With PBE+D3(BJ), we obtain for SbAsS3 (space group Pmn21) (remark: doubtful: the cell and its end members may not have kept one structure) an E_mix (ref. Sb2S3 and As2S3, both Pnma) of 17.63 meV/atom.